First-principles data

trigonal AlMg₂Tm₃ [P3̄m1, trigonal], (112̄1) facet
functional: r2SCAN
vacuum work function: 3.3 eV

body-centered cubic V, (110) facet
functional: r2SCAN+rVV10
vacuum work function: 5.0 eV
experiment: V (bcc, Im-3m): work function = 4.3 eV (photoelectric emission)